{"compound": "AgZn₂AlSe₄", "space_group": "#42", "method": "r²SCAN+D3(BJ)", "hole conductivity effective mass (directional harmonic mean) [m_e]": 0.399}
{"compound": "(100)-oriented Cu₅In surface", "space_group": "#65", "system": "t_film = 5.7 Å", "method": "DFT (r2SCAN)", "D(E) averaged from about 0.2 eV below to about 0.2 eV above EF [states/eV per atom]": 0.320}
{"compound": "ordered Sn₀.₃Ge₀.₁Si₀.₆", "space_group": "#8", "system": "neutral Si vacancy defect (VSi) (site 4 of 6), supercell of 30 atoms", "method": "DFT (r2SCAN)", "average nearest-neighbor outward relaxation at the defect site [Å]": -0.342, "maximum host-atom displacement Δr_max [Å]": 0.434}
{"compound": "Fe4ZnGa", "space_group": "C2/m", "system": "(110) surface, 3.5 Å film", "method": "DFT-PBEsol", "D(E) averaged from about 0.2 eV below to about 0.2 eV above EF [states/eV per atom]": 1.060, "spin polarization near the Fermi level [%]": -54.13}
{"compound": "KAuCl₂", "space_group": "#194", "method": "DD-r²SCANH", "calculated largest energy gap near the Fermi level [eV]": 7.205, "calculated HOMO-LUMO energy gap ΔEHL [eV]": 7.205}
{"compound": "V₃S₄", "space_group": "#176", "method": "PBEsol+DMFT", "largest paramagnetic-state d-shell local moment at long times [Bohr magnetons]": 0.441, "largest instantaneous d-shell moment m_inst [Bohr magnetons]": 1.889}
{"compound": "YbZn₂As₂", "space_group": "#164", "method": "hybrid DFT (HSE06)", "remark": "doubtful", "D(E) averaged from about 0.4 eV below to about 0.4 eV above EF [states/eV per atom]": 0.009}
{"compound": "2H-MoSe2", "space_group": "P63/mmc", "system": "Ca substituting for Mo, 25% Ca", "method": "r²SCAN+D3(BJ)", "cell length a [Å]": 3.333, "lattice constant c [Å]": 13.50, "mean distance between the dopant and its 6 nearest neighbours [Å]": 2.873, "ΔV/V (per-atom volumes) [%]": 5.691}